Simulation summary

* W substituting for Cu at the Σ5 (310)[001] symmetric tilt grain boundary in fcc Cu, one W atom per 0.20 nm² of boundary, pulled along its normal at 0 K with the lateral lattice held, 40-site bicrystal 3.6 Å across at its narrowest with boundaries 12 Å apart, strain counted from the clean bicrystal's length, tension positive: DFT-r2SCAN (remark: not fully relaxed) normal stress (at 20.25% strain) 14.3 GPa, normal stress (at 21% strain) 14.7 GPa
* Σ5 (210)[001] symmetric tilt grain boundary in L12 Al3Sc, 56-site bicrystal, 4.1 Å wide at its narrowest, GBs every 13 Å, 450 eV basis cutoff, strained along the GB normal at 0 K with lateral lattice constants fixed, ε = 0 at the pristine bicrystal length, positive = tensile: DFT-r2SCAN normal stress (at 0% strain) 0.3 GPa, normal stress (at 3% strain) 3.7 GPa, normal stress (at 6% strain) 6.4 GPa, normal stress (at 9% strain) 9.1 GPa, normal stress (at 12% strain) 11.2 GPa, normal stress (at 15% strain) 12.8 GPa
* perfect bulk crystal of RuAl with the CsCl-type structure, T = 0 K, pulled ⊥ (111), fixed transverse lattice, no shear, minimal cell (no slip possible), σ > 0 in tension: DFT-r2SCAN normal stress (at 0% strain) -0.2 GPa, normal stress (at 3% strain) 10.4 GPa, normal stress (at 6% strain) 18.2 GPa, normal stress (at 9% strain) 24.0 GPa, normal stress (at 12% strain) 28.1 GPa, normal stress (at 15% strain) 30.7 GPa
* fcc-Ag Σ3 (111)/[1-10] STGB, 12-site bicrystal, 2.9 Å wide at its narrowest, GBs every 14 Å, 450 eV basis cutoff, strained along the GB normal at 0 K with lateral lattice constants fixed, ε = 0 at the pristine bicrystal length, positive = tensile: DFT-r2SCAN normal stress (at 18% strain) 13.1 GPa, normal stress (at 21% strain) 13.1 GPa